Calculated properties

Compound; Symmetry; Method; Calculated VBM–CBM gap [eV]
AsOF; Pna21, #33; HSE06+D3(BJ); 5.44